Simulation summary

Li2AuCl3 (No. 166) / r²SCAN+rVV10 / V/N 19.1 Å³ per atom
GdMgCo4 (No. 216) / r2SCAN / maximum local magnetic moment 7.32 Bohr magnetons / μ_0M_s 0.21 T / magnitude of the spin polarization at the Fermi level 71 % / ferromagnetic stabilization energy relative to the lowest competing magnetic order -77 meV per magnetic atom